Simulation summary

1. BaTeSe2 (P4mm), +2% biaxial strain in the (001) plane: PBEsol energy relative to the unstrained cell 10.55 meV/atom, mean in-plane stress, positive in tension 2.672 GPa
2. Mo₅NbTi₂ (C2/m): r2SCAN lattice constant a 6.334 Å, lattice constant b 8.805 Å, lattice constant c 5.502 Å, density 8.710 g/cm³, mean distance to the nearest neighbour 2.712 Å, β of the conventional cell 123.9 °
3. CsMg4SbBi2 (P4/mmm): LDA (remark: doubtful) mean electronic relative permittivity 11.31, long-wavelength refractive index (mean over directions) 3.363
4. Al₃InAs₂Sb₂ (R3m): PBEsol lowest optical phonon at the zone centre (negative if imaginary) 37.68 cm⁻¹
5. K (Im3̄m): optPBE-vdW density of states within about 0.2 eV of the Fermi level 0.744 states/eV per atom, mean Fermi velocity 8.251 10⁵ m/s, Drude plasma energy (mean over directions) 4.224 eV, resistivity times mean free path, ρλ (mean over directions) 21.83 10⁻¹⁶ Ω m²; vs measured: plasma energy 3.72 eV (bcc, optical)
6. InCu₄Sc (F4̄3m), +1.6% uniaxial strain along [001]: r²SCAN+rVV10 volume 14.3 Å³/atom
7. Hf2ZrAl6 (P6/mmm): LDA (remark: doubtful: it includes the strain energy of another functional's geometry) energy of formation -0.38 eV/atom
8. CuPdRhZr (Pmmm), on the lattice of ZrRhPdAu: PBEsol lowest optical phonon at the zone centre (negative if imaginary) 117.5 cm⁻¹
9. Al₂Mg₂S₃Te₂ (P3̄m1), -2.4% biaxial strain in the (0001) plane: LDA (VWN) calculated smallest direct gap 2.668 eV
10. AlIr₂TaSr (I4̄m2): PBEsol resistivity times mean free path, ρλ (in the basal plane) 15.75 10⁻¹⁶ Ω m², resistivity times mean free path, ρλ (along c) 17.86 10⁻¹⁶ Ω m², Poisson's ratio (Hill average) 0.368, longitudinal speed of sound in a polycrystal 4.088 km/s, transverse speed of sound in a polycrystal 1.869 km/s, elastic Debye temperature 232.2 K
11. Zr2PdH2 (I4/mmm): HISS (remark: doubtful: it relaxed to a cell whose proportions differ from the given one's by over 8%) calculated band gap 0.00 eV
12. Sn2Ge3C (Imm2): PBEsol (remark: without LO-TO splitting) top optical phonon 619 cm-1